DFT results

TiRu₃Al₂(110) surface [P4/mmm] (8.5 Å thick film) was studied in LDA, where its density of states within about 0.2 eV of the Fermi level equals 0.775 states/eV per atom.

Within HSE06, NbNi₄(001) surface [Imma] (12.2 Å thick film) is found to have a density of states within about 0.2 eV of the Fermi level of 0.423 states/eV per atom.